Simulation summary

formula; space group; system; method; E_f [eV/atom]
GaAlTe2; Cmc21; spin-paired calculation; r2SCAN+rVV10; -0.43